First-principles data

Q: What does r2SCAN+rVV10 give for CsSnPS4 (#62)?
A: The electron mass (along c) is 0.35 m_e, the electron mass (along b) is 1.9 m_e and the electron mass (along a) is 7.3 m_e.